First-principles data

Ru3Rh (space group Pm-3m) | HSEsol (remark: doubtful: it includes the strain energy of another functional's geometry) | enthalpy of mixing ΔH_mix with respect to pure Fm-3m rhodium and Fm-3m ruthenium -6.034 meV/atom
RuRh (space group P4/mmm) | r²SCAN (remark: doubtful) | enthalpy of mixing ΔH_mix with respect to pure Fm-3m rhodium and Fm-3m ruthenium 6.443 meV/atom